Computed values

crystal & space group & theory & refractive index & birefringence magnitude \\
\hline
KAgCl2 & Pmn21 & r2SCAN, of the electrons alone, at long wavelengths & 1.738 & 0.059 \\